Compound, Space group, Case, Theory, Remark, Net magnetic moment [μB per atom], observed
NdNiBi, F-43m, -, HISS, -, 1.1, -
tetragonal AlFe₂Ti, P4/mmm, -0.75% (100) biaxial strain, HSE06 hybrid DFT, -, 0.0, unstrained AlFe2Ti (phase not stated): saturation moment per atom 0.0275 μB (4.2 K)
rhombohedral Al₃Co₂Fe₃, R3m, pressure: 6 GPa, r2SCAN meta-GGA, doubtful, 0.5, -
monoclinic Ni₄Pt₂Fe₃Mn₃, P2/m, -, r2SCAN meta-GGA, -, 1.9, -